Simulation summary

Fe (iron) (No. 139), +2.4% strain along [001], no Poisson relaxation
functional: DFT-PBE
mean nearest-neighbor separation: 2.421 Å
shortest bond length from Fe to its first coordination sphere: 2.421 Å
longest Fe bond length in the first coordination shell: 2.547 Å

Si8C7Ge (Pm), +1% biaxial strain in the (001) plane, other dimensions held
functional: DFT-PBE
mean nearest-neighbor separation: 1.936 Å
shortest bond length from Ge to its first coordination sphere: 2.223 Å
longest Ge bond length in the first coordination shell: 2.265 Å

InAlMgO$_{4}$ (No. 160), +3% [11$\bar{2}$0]/[0001] shear strain
functional: DFT-PBE
mean nearest-neighbor separation: 1.959 Å
shortest bond length from In to its first coordination sphere: 2.190 Å
longest In bond length in the first coordination shell: 2.234 Å

ScInY$_{2}$O$_{6}$ (No. 146), -3% biaxial strain in (10$\bar{1}$0), no Poisson relaxation
functional: DFT-PBEsol
mean nearest-neighbor separation: 2.079 Å
shortest bond length from In to its first coordination sphere: 2.083 Å
longest In bond length in the first coordination shell: 2.227 Å